As dangling bond (back-bonded to two Ga and one In) with added Cl near the Al2O3/In0.5Ga0.5As(110) interface, distance into In0.5Ga0.5As from interface 1: 0.6 Å (upper (110) face of In0.5Ga0.5As, Al2O3 overlayer) by HISS (remark: one site in one model; the defect moves or rebonds away from this site; the site was built around H, so may be tight; a lower structure may be missing; the passivant doesn't stay bonded at the defect; its depth differs with its charge; not checked against measurements) → reaction energy ΔE of passivation by atom exchange with Cl2 molecules, for a Fermi level in the middle of the In0.5Ga0.5As band gap (ΔE < 0 if exothermic) -1.06 eV, passivation reaction energy (negative if exothermic) from HCl, releasing 1/2 H2, Fermi level at mid-gap of In0.5Ga0.5As -0.04 eV
•N≡Ga3 dangling bond with an added Cl, near the interface of Si3N4 on polar-face Al0.25Ga0.75N, interface 2 (Si3N4 on N-polar Al0.25Ga0.75N(000-1)), 1.0 Å into the Al0.25Ga0.75N by HISS (remark: one site in one model; the site was built around H, so may be tight; a lower structure may be missing; the passivant also bonds to other atoms; not checked against measurements) → reaction energy ΔE of passivation by atom exchange with Cl2 molecules, for a Fermi level in the middle of the Al0.25Ga0.75N band gap (ΔE < 0 if exothermic) 1.23 eV, passivation reaction energy (negative if exothermic) from HCl, releasing 1/2 H2, Fermi level at mid-gap of Al0.25Ga0.75N 2.25 eV